DFT results

Compound & Space group & System & Theory & Remark & Result & measured \\
\hline
K1 O3 Pd1 Sm1 & C2/m, no. 12 & (100) slab, 6.3 Å film & PBEsol+U+D3(BJ)-ATM & - & electron affinity χ 2.38 eV & - \\
H1 Se2 V1 & - & neutral vacant Se site (Va(Se)) in a sheet, 48-atom cell & TASK & - & electron affinity χ 4.63 eV & - \\
Na2MnSnSe4 & I-4 & neutral Na vacancy (site 1 of 2), 32-atom cell & r2SCAN+rVV10 & - & total spin magnetic moment of the cell 1 μB; max. atomic spin moment ms 4.443 μB & - \\
Ag4 Ga3 Mg1 Sr2 & P4̄m2, no. 115 & neutral Mg-on-Ag antisite (Mg(Ag)) (site 1 of 3), 30-atom cell, from the pure elements & r2SCAN+D3(BJ)-ATM & - & formation energy E_f -0.04 eV & - \\
Ir1 Ni2 Pd3 & Amm2, no. 38 & - & MS-PBEl & - & computed band gap Eg 0.00 eV & - \\
NbW2MoTe8 & Pmm2 & Sb substituting for Te (next to 1 Nb and 2 W), 1 in 16 & SCAN & - & electronic DOS in a window of about ±0.4 eV centered on the Fermi energy 0.370 states/eV per atom & - \\
H1 N1 Sr1 & Cmcm, no. 63 & (001) slab, 10.8 Å film & GGA-PBEsol & - & surface energy 0.33 J/m2 & - \\
1T-zirconium ditelluride & - & Ti dopant on a Zr site (Ti(Zr)), 25% Ti & r2SCAN-L & - & electronic DOS in a window of about ±0.4 eV centered on the Fermi energy 0.349 states/eV per atom & - \\
Co2 Y3 Zn1 & P4/mmm, no. 123 & (110) slab, 9.4 Å film & GGA-PBEsol & - & average nearest-neighbour interatomic distance 2.703 Å; film thickness (nucleus to nucleus) 7.269 Å; closest atom–atom distance 2.552 Å & - \\
ordered Hf₀.₅Zr₀.₅Cu₃ & Pmm2, no. 25 & Fe dopant on a Cu site (Fe(Cu)) (site 3 of 4), 1 in 24 & r2SCAN+rVV10 & - & electronic DOS in a window of about ±0.4 eV centered on the Fermi energy 0.488 states/eV per atom & - \\
Pb5SnS3Se3 & P3m1 & - & GGA-PBEsol & - & formation enthalpy -0.53 eV atom⁻¹ & - \\
cristobalite-type germanium dioxide & P4₁2₁2, no. 92 & Ag dopant on a Ge site (Ag(Ge)), 1 in 8 & r²SCAN & - & computed largest spacing between adjacent energy levels near the Fermi level 1.791 eV; computed energy of the lowest unoccupied state relative to the highest occupied state 0.000 eV & undoped GeO2 (rutile, P42/mnm): band gap = 4.6 eV \\
Au1 Co2 Cu3 Sn6 & P312, no. 149 & (112̄0) slab, 10.6 Å film & rMS-RPBEl & - & work function φ 4.23 eV & - \\
CoAl5 & P-3m1 & Ga substituting for Al (site 2 of 3), 1 in 20 & GGA-PBEsol & - & substitution energy 0.19 eV & - \\
LaCrAs2 & - & (11-20) film, about 8 Å thick (on the ordered crystal's own axes), with Pr for the outermost La & GGA-PBEsol & - & computed band gap Eg 0.00 eV & - \\
Cu3 Mg3 Y1 & P6₃/m, no. 176 & (0001) slab, 10.9 Å film & DFT-LDA & - & work function φ 3.35 eV & - \\
HfSn2S4Se2 & C2/m & - & r2SCAN+rVV10 & - & CBM effective mass 0.80 m_0 & - \\
Co1 Ni5 Pd2 & Immm, no. 71 & (001) slab, 22.5 Å film & BEEF-vdW & - & work function φ 4.88 eV & - \\
Mg2Cd3Se2Te3 & Imm2 & neutral Te vacancy (next to 2 Cd and 2 Mg), 30-atom cell, from the pure elements & DFT-LDA & doubtful: it includes the strain energy of another functional's geometry & formation energy E_f 3.01 eV & - \\
Ti5Ir6Zn & Immm & - & optPBE-vdW & - & electronic DOS in a window of about ±0.4 eV centered on the Fermi energy 0.718 states/eV per atom & - \\
In2 Sn1 Ti5 & I4/mmm, no. 139 & (100) slab, 6.2 Å film & SevenNet-0 (machine-learned potential) & - & surface energy 1.35 J/m2 & - \\
Ni8 W1 & I4/mmm, no. 139 & - & PET-OMat-S (machine-learned potential) & - & lowest zone-center optical phonon frequency (negative if imaginary) 146.7 cm⁻¹ & - \\
Au6 Sc1 Zr2 & C2/m, no. 12 & (010) slab, 7.7 Å film & HISS & doubtful: it includes the strain energy of another functional's geometry & surface energy 1.09 J/m2 & - \\
Au1 Ba1 Sc1 Se3 & P2₁/m, no. 11 & - & PET-MAD-S 1.6 (machine-learned potential) & without LO-TO splitting & ω_max(Γ) 250 cm⁻¹ & - \\